At the r2SCAN+rVV10 level, HfFePd₆ (P6₃/mmc) shows a density of states within about 0.4 eV of the Fermi energy of 0.447 states/eV per atom, a spin polarisation near the Fermi level of -22.59 % and a maximum spin magnetic moment on a single atom of 3.668 μB. According to LDA, CaZn₁₁ (I4₁/amd) has a density of states within about 0.4 eV of the Fermi energy of 0.190 states/eV per atom. According to PBEsol, a neutral missing Zn atom (VZn) in SrMg₄Zn (Pmma) (48-atom host supercell) has a density of states within about 0.4 eV of the Fermi energy of 0.498 states/eV per atom. At the PBEsol level, Ca₂Ag (Pnma) shows a density of states within about 0.4 eV of the Fermi energy of 0.804 states/eV per atom, a GH of 11.35 GPa, a polycrystalline Young's modulus (Hill) of 29.73 GPa, a Poisson's ratio (Hill) of 0.310, a vL (polycrystal) of 3.550 km/s and a transverse wave speed cT in a polycrystalline solid of 1.863 km/s. According to HSE06, SrPd₂Bi (R-3m) (remark: doubtful) has a density of states within about 0.4 eV of the Fermi energy of 0.360 states/eV per atom. At the PBEsol level, a neutral missing Pt atom (VPt) in FePt₄Ni₄ (I4/mmm) (27-atom host supercell) shows a density of states within about 0.4 eV of the Fermi energy of 1.150 states/eV per atom, a spin polarisation near the Fermi level of -30.22 %, a total magnetic moment per cell of 20.54 μB and a maximum spin magnetic moment on a single atom of 3.087 μB. According to r2SCAN, SmCoSb2 (P4/nmm) has a density of states within about 0.4 eV of the Fermi energy of 1.224 states/eV per atom, a spin polarisation near the Fermi level of 45.07 % and a maximum spin magnetic moment on a single atom of 5.600 μB. At the HSE06 level, Ca2AuNi3Ge4 (P-4m2) shows a density of states within about 0.4 eV of the Fermi energy of 0.370 states/eV per atom.